Calculated properties

Ni2AuGe [Fm-3m]; SCAN; DOS within ~0.2 eV of EF 0.532 states/eV per atom; mean carrier speed at the Fermi energy 6.409 10⁵ m/s
HfWTe8 [P422], -2.25% biaxial strain in the (001) plane, other dimensions held; PBE; DOS within ~0.2 eV of EF 0.286 states/eV per atom; average in-plane normal stress (+ tensile, − compressive) -2.394 GPa
Li2NiIn [F-43m]; PBEsol; DOS within ~0.2 eV of EF 0.461 states/eV per atom; mean carrier speed at the Fermi energy 6.852 10⁵ m/s; modulus of rigidity (Hill average) 29.49 GPa; Young's modulus (Voigt–Reuss–Hill average) 76.72 GPa; elastic tensor component C11 82.37 GPa; elastic tensor component C12 55.13 GPa
ZrWSe2Te2 [P2/m]; PBE; DOS within ~0.2 eV of EF 0.622 states/eV per atom
AuAgPb3 [C2], uniaxial ε_[001] = -4.5%, ε⊥ = 0; r2SCAN; DOS within ~0.2 eV of EF 0.391 states/eV per atom; applied uniaxial stress (σ > 0 for tension) -2.699 GPa
ordered WTiS0.5Te3.5, ultrathin sheet; rev-vdW-DF2; DOS within ~0.2 eV of EF 0.608 states/eV per atom
La2MnFeO6 [R-3], +2% axial strain in the [0001] direction; PBEsol (remark: not the ground state); DOS within ~0.2 eV of EF 0.293 states/eV per atom; spin polarization near the Fermi level -99.94 %; highest spin magnetic moment among all atomic sites 3.590 μ_B; elastic strain energy 2.978 meV/atom; applied uniaxial stress (σ > 0 for tension) 4.219 GPa
CrTiN2 [P63/mmc], with the lattice vectors of CrMoN2; r2SCAN; DOS within ~0.2 eV of EF 0.144 states/eV per atom; spin polarization near the Fermi level 30.87 %; highest spin magnetic moment among all atomic sites 2.493 μ_B
TiTaS4 [P-3m1]; rVV10; DOS within ~0.2 eV of EF 0.365 states/eV per atom
Si3CGe2 [P3m1], under an applied pressure of 4 GPa; LDA; DOS within ~0.2 eV of EF 0.153 states/eV per atom
CsCl-type CoSi [Pm-3m], under an applied pressure of 1.5 GPa; PBE; DOS within ~0.2 eV of EF 0.816 states/eV per atom; mean carrier speed at the Fermi energy 2.621 10⁵ m/s; spin polarization near the Fermi level -58.36 %; highest spin magnetic moment among all atomic sites 0.627 μ_B
MnCuZnAl [P4mm]; LDA; DOS within ~0.2 eV of EF 0.449 states/eV per atom; mean carrier speed at the Fermi energy 4.349 10⁵ m/s; spin polarization near the Fermi level -23.68 %; highest spin magnetic moment among all atomic sites 2.327 μ_B
CuIn4AuSn4 [C2], +1.5% equibiaxial strain in (001), other strain components zero; PBE+D3 (remark: doubtful: the k-mesh, or the interpolation on it, may be too coarse); DOS within ~0.2 eV of EF 0.388 states/eV per atom
CoPtAl6 [P-6m2]; RPBE; DOS within ~0.2 eV of EF 0.388 states/eV per atom
FeCoPd [I4mm]; PBE; DOS within ~0.2 eV of EF 0.821 states/eV per atom; mean carrier speed at the Fermi energy 3.001 10⁵ m/s; spin polarization near the Fermi level -66.81 %; highest spin magnetic moment among all atomic sites 2.879 μ_B
CrMoO6 [P4/mmm]; PBE; DOS within ~0.2 eV of EF 0.482 states/eV per atom; spin polarization near the Fermi level -29.45 %; highest spin magnetic moment among all atomic sites 0.138 μ_B